Calculated properties

formula  symmetry  functional  remark  net magnetization [μ_B/atom]
trigonal SrTa₂O₆  P3̄1m  hybrid DFT (HSE06)  -  0.00
WFeSi  Pnma  DFT (r2SCAN)  -  0.00
tetragonal KAu₂Sb₂  P4/nmm  r²SCAN+rVV10  -  0.00
monoclinic Mg₄CdIn₂Ga₄O₈(PO₄)₄  C2/m  r²SCAN+rVV10  -  0.00
tetragonal CsHf₆GaSi₉Te₂  P4̄m2  r²SCAN+rVV10  -  0.00
rhombohedral SrSnS₂  R3̄m  DFT (r2SCAN)  -  0.00
trigonal GaTiV₂N₂  P3m1  DFT (r2SCAN)  -  0.00
monoclinic SmRhO₃  P2₁/m  r²SCAN+rVV10  4f moments left out  0.00